BeHg2Te3 (P3m1), neutral Te vacancy (site 6 of 6), 36-atom cell | GGA-PBEsol (remark: doubtful) | net spin moment of the cell: 0.115 μB | largest spin moment on one atom: 0.020 μB